Calculated properties

Task: estimate the r2SCAN+rVV10 result for Bi3SbTe6 (R-3m).
Answer: shear modulus 19 GPa and Young's modulus 47 GPa

Task: estimate the r2SCAN+rVV10 result for the (110) surface of Na3Ca2Th3F18 (I-43m).
Answer: surface formation energy 0.62 J/m²

Task: estimate the the study of adsorption in HSE06 (starting from r2SCAN's structures) result for a (0001) slab of Ni₃In₂Bi (P6/mmm).
Answer: adsorption energy E_ads of H at the HSE06 level -1.05 eV and adsorption energy E_ads of S at the HSE06 level -1.74 eV

Task: estimate the r²SCAN result for a (110) slab of Mn₄RuSiB₂ (I4/mcm).
Answer: surface formation energy 2.31 J/m²